First-principles data

Task: estimate the PET-OMat-S (machine-learned potential) result for C₄NbV₃ in Pmm2, No. 25 (remark: without LO-TO splitting).
Answer: highest phonon wavenumber at q = 0 (without LO–TO splitting) 673 cm⁻¹

Task: estimate the LAK result for CaIrRuSi₂ in I-4m2, No. 119.
Answer: volume per atom 17.0 Å3/atom

Q: What does HISS give for pyrite-type stannic oxide in Pa-3, No. 205 ([110]–[001] shear strain: +2.25%)?
A: The calculated lowest direct bandgap is 4.169 eV, the energy relative to the unstrained structure is 2.393 meV/atom and the shearing stress (τ) is 3.171 GPa.
Experimentally, unstrained SnO2 (rutile, P42/mnm) has a band gap of 3.7 eV (0 K).

Q: What does LDA give for CoRe₂Zn in P4mm, No. 99?
A: The density of states within about 0.2 eV of the Fermi energy is 0.840 states/eV per atom, the mean magnitude of the group velocity on the Fermi surface is 2.531 10⁵ m/s, the spin polarization ratio near the Fermi energy is 0.34 % and the highest spin moment of any atom is 0.700 μB.